Calculated properties

the reaction Ru(PhEt)(chd)* → Ru(cyclo[C(CHCH3)CHCHCHCHCH])(chd)* + H* on Ru(0001) precovered with 7.5 NH per nm², 1.59 nm² cell, PhEt: ethylbenzene, chd: 1,3-cyclohexadiene by r2SCAN+rVV10//rev-vdW-DF2 (remark: the same calculation in rev-vdW-DF2 missed its lab check on clean surfaces' barriers) → activation energy (E$_{a}$) relative to the adsorbed reactant state 0.25 eV
H-transfer step from adsorbed CHC(C)O to the Mo(321) surface, CHC(C)O* → CC(C)O* + H* by r2SCAN+rVV10//rev-vdW-DF2 (remark: the same calculation in rev-vdW-DF2 missed its lab check) → activation energy (E$_{a}$) relative to the adsorbed reactant state 0.97 eV
H-transfer step from adsorbed CHOH to the Rh(111) surface, CHOH* → COH* + H* by rev-vdW-DF2 (remark: this method missed its lab check) → activation energy (E$_{a}$) relative to the adsorbed reactant state 0.03 eV
the reaction Ir(MeCp)(chd)* → Ir(cyclo[CH2CHCHCHCHCH])(MeCp)* + H* on Ir(211), chd: 1,3-cyclohexadiene by optB88-vdW//rev-vdW-DF2 (remark: the same calculation in rev-vdW-DF2 missed its lab check; DFT didn't follow the whole path) → activation energy (E$_{a}$) relative to the adsorbed reactant state 1.01 eV, E$_{a}$,app (from the gas-phase reactant) -3.76 eV